First-principles data

the reaction Zr(N(CH3)2)3(Cp)* → Zr(CH3NCH2)(N(CH3)2)2(Cp)* + H* on Si-terminated ZrSi2(021) (axes c < a < b) by r2SCAN+rVV10//rev-vdW-DF2 (remark: the same calculation in rev-vdW-DF2 missed its lab check; no saddle was found on the path) => barrier along the proposed path, relative to the adsorbed reactant 0.88 eV, E<sub>a</sub>,app along the proposed path (gas-phase reactant as reference) -0.63 eV